Simulation summary

With harmonic transition-state theory on RPBE//rev-vdW-DF2, we obtain for the surface step MeCp* → cyclo[C(CH2)CHCHCHCH]* + H* on Rh(100) a log10 of the rate constant of the forward reaction in s⁻¹ at 200 °C of 8.7, a log10 of the rate constant of the forward reaction in s⁻¹ at 300 °C of 9.4, a log10 of the rate constant of the forward reaction in s⁻¹ at 400 °C of 9.8 and a log10 of the reverse rate constant in s⁻¹ at 300 °C, per site at unit coverages of 7.2. Calculations on an O vacancy with added F near the interface of monoclinic HfO2(001) on amorphous SiO2 (distance to interface 1 = 1.5 Å, in m-HfO2) with TASK (remark: one site in one model; the same calculation in HSE06 missed its lab check) yield a CTL (+1/-1) relative to the m-HfO2 VBM of 4.68 eV. Calculations on the reaction Zr* + F* + NH3(g) → Zr(NH2)* + HF(g) at a top Zr atom (originally bonded to 6 F; already out on the surface, 6.4 Å from its lattice site) on fluorinated m-ZrO2(-111), F areal density 18.0 × 10¹⁴ cm⁻² (on a reconstructed surface, cell area 1.33 nm²) with RPBE//r2SCAN+rVV10 (remark: not checked against measurements; includes a rearrangement of the surface; the surface has many rebuilt forms, and lower ones may exist; the surface is metastable, as it has a lower form) yield a reaction energy of the ligand uptake step of 2.95 eV. Calculations on cobalt substituting for nickel at the Σ9 (221)[1-10] symmetric tilt grain boundary in CsCl-type NiAl (energetically preferred site, 0.74 nm² of boundary area per solute atom) with r²SCAN yield a closest Co-Al separation at the solute atom of 2.41 angstrom, a closest Co-Ni separation at the solute atom of 2.64 angstrom, a Bader charge of the cobalt solute of -2.11 e, a Hirshfeld magnetic moment on the Co solute atom of 0.57 μB and a volume of the Voronoi polyhedron around the Co solute of 11.9 Å³. With LAK on r2SCAN geometries, we obtain for a Zn atom (bonded to 4 O; 3.49 Å from the defect) at an O vacancy (charge 0; the missing O was bonded to 2 Ga and 1 Zn; nearest metals Ga at 1.5 Å, Ga at 1.5 Å, Zn at 2.3 Å, Ga at 2.9 Å and Ga at 3.3 Å) in amorphous oxide of Ga and Zn in the atomic ratio 2:1 (remark: such values missed their lab check; a learned potential made the glass) a ⁶⁷Zn NQCC (C_Q) of -19.4 MHz. With r2SCAN ΔSCF on r2SCAN+rVV10 geometries, we obtain for a surface Cu atom (bonded to 9 Cu, and to N of the adsorbate; 0.4 Å above the adsorbate-free surface's top heavy atom; one of 3 alike) beside intact adsorbed ZrCp(NMe2)3 on clean Cu(111) surface (0.67 nm⁻² coverage) (remark: its lab check passed, but had no case like this) a Cu 2p3/2 BE (vs. EF, one-point calibration to experiment) of 932.58 eV, a Cu 2p3/2 relative binding energy (substrate line set to zero) of -0.22 eV, a Cu 2p3/2 initial-state shift vs. the substrate line of -0.17 eV and a ΔBE_final(Cu 2p3/2) vs. substrate peak of -0.05 eV. With rev-vdW-DF2, we obtain for an adatom of Co on free-standing monolayer 1T-SnS2 (remark: the adatom has sunk in, nearly as a split interstitial; not checked against measurements) an E_form of the neutral defect relative to bulk hcp Co of 0.63 eV. Calculations on a single Cr adatom at a close-packed step of Al(100) with transition-state theory on PBEsol with r2SCAN+rVV10's prefactor (remark: the same calculation in r2SCAN+rVV10 missed its lab check on barriers; the prefactor is assumed, and may be tenfold off) yield a per-path rate constant for interlayer exchange down the step at 25 °C of 1.5e+09 s⁻¹, a per-path rate constant for interlayer exchange down the step at 100 °C of 7.6e+09 s⁻¹, a per-path rate constant for interlayer exchange down the step at 250 °C of 4.7e+10 s⁻¹ and a per-path rate constant for interlayer exchange down the step at 400 °C of 1.3e+11 s⁻¹. Calculations on the second intermediate in the aqueous cleavage of the Si-Ge bond of Si(GeH3)2(OH)-GeH3 (a cluster model of SiGe) by F⁻ with NH4⁺ (3 further explicit waters, etchant at 1 mol/L, its parts already together, associative path; at this point: with the bond broken and a new group on the center) with ωB97M-V/SMD//B3LYP-D4 yield an intrinsic atomic orbital (IAO) charge on the Si center of 1.17 e, a leaving-germanium IAO charge of -0.36 e and a WBI(Si–F, new bond) of 0.59. Calculations on an ordered monolayer of the phosphonic acid C4H11O3P (R-PO(OH)2 → RPO3H* + ½ H2, R = butyl) on pristine (100) face of TiC (packing density 3.06 molecules/nm², 2 per supercell) with BEEF-vdW on rev-vdW-DF2 geometries (remark: this kind of calculation missed its lab check; such changes were mostly too negative) yield an overlayer-induced change in work function ΔW of -0.02 eV. Calculations on the reaction O-H* + O-Zr(NMe2)3* → (O)2Zr(NMe2)2* + HNMe2 (later ligand exchange; following O-H* + Zr(NMe2)4 → O-Zr(NMe2)3* + HNMe2; the grafted Zr is bonded to one O and one OH of the surface) on α-cristobalite SiO2(101) with a single-silanol density of 4.9 nm⁻² (1.63 nm² supercell) with r2SCAN+rVV10 (remark: the starting surface has a lower form) yield a pre-reaction HOMO level of the slab relative to E_vac of -4.99 eV, a lowest unoccupied orbital energy of the unreacted slab on the vacuum scale of -1.20 eV and a change in outward dipole moment per cell from the initial surface to the transition state of 0.14 e Å. With r2SCAN+rVV10//rev-vdW-DF2, we obtain for Al(C2H5)Cl2 adsorbed on Al/Cu-terminated η2-CuAl (001) (b < c < a axis convention) (remark: the same calculation in rev-vdW-DF2 missed its lab check) an adsorption energy E_ads (negative = bound) of -2.32 eV and a formation energy relative to Al(s), CH4(g), HCl(g) and H2(g) of -2.98 eV.